{"formula": "Nd5CSe4", "sg": "No. 12", "xc": "DFT-r2SCAN", "heat of formation [eV per atom]": -1.8}
{"formula": "BaRh8Ga6Bi2", "sg": "No. 123", "xc": "DFT-r2SCAN", "heat of formation [eV per atom]": -0.7}
{"formula": "Ni2Ir3Ge3", "sg": "No. 55", "xc": "DFT-PBEsol", "heat of formation [eV per atom]": -0.2}
{"formula": "Pt4CuAg3", "sg": "P2/m", "xc": "r²SCAN+rVV10", "heat of formation [eV per atom]": -0.1}
{"formula": "Y2SeS2", "sg": "Pnma", "xc": "HSE06+D3", "heat of formation [eV per atom]": -2.4}
{"formula": "RbGa3F8", "sg": "No. 2", "xc": "r²SCAN+rVV10", "heat of formation [eV per atom]": -2.7}
{"formula": "HfNbO4", "sg": "No. 119", "xc": "DFT-r2SCAN", "heat of formation [eV per atom]": -3.2}
{"formula": "HgZn3Ge4I16", "sg": "No. 6", "xc": "DFT-r2SCAN", "heat of formation [eV per atom]": -0.5}
{"formula": "HfSiAs", "sg": "No. 129", "xc": "DFT-r2SCAN", "heat of formation [eV per atom]": -0.8}
{"formula": "BiOSe", "sg": "I4/mmm", "xc": "DFT-r2SCAN", "heat of formation [eV per atom]": -0.8}
{"formula": "Sr3Sn2Se5", "sg": "P-1", "xc": "r²SCAN+rVV10", "heat of formation [eV per atom]": -1.6}
{"formula": "BaCu9Al4", "sg": "No. 140", "xc": "DFT-r2SCAN", "heat of formation [eV per atom]": -0.2}
{"formula": "NaAcMg4Zn12N12", "sg": "No. 146", "xc": "HSEsol", "heat of formation [eV per atom]": -0.3}
{"formula": "Ni3Pt8Cu", "sg": "P-3m1", "xc": "DFT-r2SCAN", "heat of formation [eV per atom]": -0.1}
{"formula": "RbCu9ZnMnSb4S13", "sg": "No. 5", "xc": "DFT-HSE06", "heat of formation [eV per atom]": -0.5}
{"formula": "CuMgTiNbO6", "sg": "No. 148", "xc": "r²SCAN+U", "heat of formation [eV per atom]": -2.7}
{"formula": "Ag2HgGeSe3S", "sg": "No. 8", "xc": "HSE06+D3", "heat of formation [eV per atom]": -0.3}
{"formula": "SrAgSF", "sg": "No. 129", "xc": "r²SCAN+rVV10", "heat of formation [eV per atom]": -2.3}
{"formula": "SrAgSi", "sg": "No. 187", "xc": "DFT-PBEsol", "heat of formation [eV per atom]": -0.4}
{"formula": "CaNiBN", "sg": "P4/nmm", "xc": "r²SCAN+rVV10", "heat of formation [eV per atom]": -1.0}
{"formula": "Mg20Sb13", "sg": "No. 12", "xc": "r²SCAN+rVV10", "heat of formation [eV per atom]": -0.4}
{"formula": "Ir2SiO5", "sg": "No. 2", "xc": "DFT-HSE06", "heat of formation [eV per atom]": -1.3}
{"formula": "Mn3Si", "sg": "Fm-3m", "xc": "DFT-r2SCAN", "heat of formation [eV per atom]": -0.2, "expt.": "formation enthalpy = -136.8 kJ/mol"}
{"formula": "Zr3N2F6", "sg": "No. 189", "xc": "DFT-HSE06", "heat of formation [eV per atom]": -3.1}